DFT results

Formula	Functional	Remark	Ea relative to separately adsorbed reactants [eV]
Al(CH3)3* + ZrCl4* → Al(CH3)3Cl* + ZrCl3* over Al-terminated ZrAl3(110) in the D0_23 structure	rev-vdW-DF2	this method missed its lab check	1.67